The (100) surface of RbK2I3 (space group Immm) (10.0 Å film) was studied in r²SCAN, where its EA equals 1.42 eV.

HfZrSi2 (space group Pmc21, #26) was studied in optB88-vdW (remark: doubtful: it includes the strain energy of another functional's geometry), where its ΔH_mix relative to HfSi (Pnma) and ZrSi (Pnma) equals 0.816 meV atom⁻¹.

Within PBEsol, Ti5Au2Al (space group I4/mmm) is found to have a ΔEf of -0.37 eV per atom.

Within r²SCAN, Co substituting for Ni (site 2 of 3) in Fe7PtNi6 (space group P4/mmm) (16.7% Co) is found to have a density of states N(E) averaged over approximately EF ± 0.4 eV of 0.677 states/eV per atom, a spin polarization around the Fermi energy of -58.80 %, a net spin magnetization integrated over the cell of 25.31 μ_B and a maximum spin magnetic moment on a single atom of 2.952 μ_B.

Within PET-OMAD-S (machine-learned potential), Zr substituting for Sc (4-fold site) in Sc5Si2Sb (space group Fmmm) (1 in 20) is found to have a substitution energy of -0.07 eV.

Within HSE06, the (1 0 0) Hf2TaMoSi2 surface (space group Pmn21, #31) (t_film = 5.3 Å) is found to have a work function of 3.85 eV.

Within SevenNet-0 (machine-learned potential), the (1 0 0) Pt8Ni surface (space group I4/mmm, #139) (t_film = 12.3 Å) is found to have an E_surf of 1.81 J/m2.

CuAgB2C8N8 (space group F-43m, #216) was studied in SevenNet-l3i5 (machine-learned potential), where its ΔEf equals 0.19 eV per atom.

A substitutional molybdenum impurity at the vanadium site (Mo_V) in Sr3MgV2O9 (space group P-3m1, #164) (1/6 substitution) was studied in SCAN0, where its net spin magnetization integrated over the cell equals 1 μ_B and its maximum spin magnetic moment on a single atom equals 0.902 μ_B.

A neutral oxygen interstitial (O_i) in NbMo6 (space group R-3, #148) (in the niobium-rich limit, using a cell of 35 atoms) was studied in HSE06 (remark: doubtful: it includes the strain energy of another functional's geometry), where its E_f equals 0.00 eV.

Within r²SCAN, Zr3TiWSi3 (space group P-6c2, #188) is found to have a cell length a of 7.756 Å and a cell length c of 5.283 Å.

Within PBEsol, BaPbCu2Te4 (space group Imma, #74) is found to have a volume of 28.7 Å³ per atom.

Within r²SCAN, a substitutional bromine impurity at the selenium site (Br_Se) in HgZnSe2 (space group P-4m2, #115) (1/16 substitution) is found to have a cell length a of 4.182 Å, a cell length c of 6.061 Å, an average of the 4 shortest interatomic distances from the doping site of 2.878 Å and a relative change in mean atomic volume of 2.264 %.

Within HSE12, the (0 1 0) Ag2Cr2SiS6 surface (space group C2/m, #12) (t_film = 5.1 Å) (remark: not the ground state) is found to have a calculated band gap of 0.81 eV.

Sb substituting for Sn (11-fold site) in SrSn4 (space group C2/c) (1 in 24) was studied in HSE06, where its substitution energy equals -0.13 eV.

Within WC, SnPbTi2O6 (space group I4mm, #107) is found to have a hole conductivity effective mass (directional harmonic mean) of 0.677 m0.